| compound | symmetry | system | theory | remark | electron affinity χ [eV] |
|---|---|---|---|---|---|
| CuPt-ordered In₂PAs | - | (112̄0) surface plane, t_film = 6.3 Å | PBEsol | - | 4.64 |
| InGa₂As₃ | P3m1 | (112̄0) surface plane, t_film = 8.3 Å | PBE | - | 3.97 |
| AuGaTe₂ | P3m1 | (112̄0) surface plane, t_film = 4.4 Å | LDA | - | 4.14 |
| perovskite magnesium metagermanate | - | (001) surface plane, t_film = 9.9 Å | PBEsol | - | 4.82 |
| Mg₂CdO₃ | Immm | (010) surface plane, t_film = 8.9 Å | PBE | - | 3.06 |
| Bi₂InSbTe₆ | - | neutral antimony antisite on the bismuth site (site 1 of 2) in a sheet, periodic cell with 20 atoms | PW91 | doubtful | 4.93 |
| GaAl₂As₃ | Imm2 | (100) surface plane, t_film = 10.2 Å | LDA | - | 4.46 |
| Ga5PAs4 | R3m | (11-20) surface, 7.9 Å film | PBE | - | 4.00 |